{"formula": "HfNbAu", "sg": "P4/nmm", "case": "(100) surface, 5.1 Å film", "xc": "r2SCAN meta-GGA", "specific surface energy [J m⁻²]": 2.17}
{"formula": "Cu3Ge(100) surface", "sg": "I4/mmm", "case": "11.0-Å-thick slab", "xc": "HISS", "remark": "doubtful: it includes the strain energy of another functional's geometry", "specific surface energy [J m⁻²]": 1.19}
{"formula": "LaTaO4(110) surface", "sg": "Cmc21", "case": "7.6-Å-thick slab", "xc": "PET-OMAD-S (machine-learned potential)", "specific surface energy [J m⁻²]": 0.64}
{"formula": "NaO2Cl(110) surface", "sg": "C2/c", "case": "12.9-Å-thick slab", "xc": "DFT (PBEsol)", "specific surface energy [J m⁻²]": 0.13}
{"formula": "LaYInGa", "sg": "P4mm", "case": "(110) surface, 7.8 Å film", "xc": "HSE06 hybrid DFT", "remark": "doubtful: it includes the strain energy of another functional's geometry", "specific surface energy [J m⁻²]": 0.96}
{"formula": "Hg3STe2(100) surface", "sg": "Cmc21", "case": "20.0-Å-thick slab", "xc": "HSE03", "remark": "doubtful: it includes the strain energy of another functional's geometry", "specific surface energy [J m⁻²]": 0.08}
{"formula": "ScGa2N3(110) surface", "sg": "Cmc21", "case": "9.7-Å-thick slab", "xc": "HSE06 hybrid DFT", "specific surface energy [J m⁻²]": 1.53}
{"formula": "CsZnBr3(001) surface", "sg": "C2/m", "case": "5.8-Å-thick slab", "xc": "r2SCAN meta-GGA", "specific surface energy [J m⁻²]": 0.07}
{"formula": "NiCu3(001) surface", "sg": "Pmmn", "case": "8.6-Å-thick slab", "xc": "HSE06 hybrid DFT", "remark": "doubtful: it includes the strain energy of another functional's geometry", "specific surface energy [J m⁻²]": 1.46}
{"formula": "Ca3PtGa3Sn2", "sg": "P-62m", "case": "(10-10) surface, 12.5 Å film", "xc": "r2SCAN+SOC", "remark": "doubtful: it includes the strain energy of another functional's geometry", "specific surface energy [J m⁻²]": 0.79}
{"formula": "WPtAu(110) surface", "sg": "P4/nmm", "case": "9.8-Å-thick slab", "xc": "vdW-DF3-opt2", "remark": "doubtful: it includes the strain energy of another functional's geometry", "specific surface energy [J m⁻²]": 2.49}
{"formula": "Ba3CaMg(001) surface", "sg": "Cmcm", "case": "12.5-Å-thick slab", "xc": "r2SCAN+SOC", "specific surface energy [J m⁻²]": 0.35}
{"formula": "Hf2InN", "sg": "R3m", "case": "(11-20) surface, 8.0 Å film", "xc": "DFT (PBEsol)", "specific surface energy [J m⁻²]": 1.98}
{"formula": "Co2PtNi8(001) surface", "sg": "C2/m", "case": "10.7-Å-thick slab", "xc": "DFT (PBEsol)", "specific surface energy [J m⁻²]": 2.95}
{"formula": "Zr6AlAs2(10-10) surface", "sg": "P-62m", "case": "6.3-Å-thick slab", "xc": "PET-OMat-S (machine-learned potential)", "specific surface energy [J m⁻²]": 1.38}
{"formula": "Zr3Nb2N5(100) surface", "sg": "C2/m", "case": "13.8-Å-thick slab", "xc": "WC", "remark": "doubtful: it includes the strain energy of another functional's geometry", "specific surface energy [J m⁻²]": 2.84}